Calculated properties

The reaction O-Mg(C5H5)* + H2O → O-Mg(OH)* + CpH (co-reactant's ligand exchange; following O-H* + MgCp2 → O-Mg(C5H5)* + CpH; the grafted Mg is bonded to one O and one OH of the surface) on a-InGaZnO4 with 6.9 OH/nm² (in-plane supercell area 1.16 nm²) was studied in rev-vdW-DF2//r2SCAN+rVV10 (remark: r2SCAN+rVV10 missed its lab check on barriers; one patch of a glass that a learned potential made), where its activation barrier relative to the adsorbed state equals 0.55 eV, its saddle-point energy relative to the separated reactants equals -0.32 eV, its energy barrier of the reverse surface reaction, from adsorbed products equals 0.23 eV and its maximum uphill energy along the full pathway through desorption, from any state to any later one equals 1.03 eV. Within hybrid DFT (HSE06), P42/nmc-phase ZrO2 whose cation sites are 6.25% Cr and whose O sites are 1.56% vacant, the vacancies compensating the dopant (no applied stress, one SQS realization with cell contents Zr30Cr2O63) (remark: not checked against measurements; the tetragonal cell is distorted, and is tetragonal only on average) is found to have a shortest cell edge in the pseudocubic setting of 5.075 Å, a b_pc (a_pc ≤ b_pc ≤ c_pc) of 5.087 Å and a longest pseudocubic lattice constant of 5.210 Å.